We ran r2SCAN on interstitial Ag in amorphous InGaZnO4 (q = +1 e, averaged over the simulation cells) (remark: not checked against measurements; a learned potential made the glass) and found that its migration barrier over 10 Å from the lowest-energy site is 1.95 eV.
When an isolated slab with 6 metal-atom layers built from bulk ferroelectric Pca21 ZrO2 in the (001) orientation (c-axis polarization, 1×2 cell (53 Å²) containing 1 O vacancy and 2 Y in place of Zr, the dopants in the outermost cation plane on the P− side, with 2 OH⁻ adsorbed on P+ and 2 H⁺ on P−) is calculated with PBEsol on r2SCAN+rVV10 geometries (remark: not checked against measurements; includes a lasting rearrangement of the host), the dopant formation energy with bixbyite Y2O3 as source and monoclinic ZrO2 as sink is -0.324 eV per Y.